PBE0 predicts that ordered Zn<sub>3</sub>Ga<sub>0.5</sub>Al<sub>1.5</sub>O<sub>6</sub> [#8] has a computed band gap of 3.93 eV. DFT-PBEsol predicts that BiSbO4 [Cmmm] (+1.6% biaxial strain in the (001) plane) has a lattice constant a of 7.254 Å, a lattice constant b of 7.458 Å, a lattice constant c of 3.238 Å, a density of 7.483 g/cm³, a mean distance to the nearest neighbour of 2.066 Å and a shortest distance from Bi to its first shell of neighbours of 2.311 Å.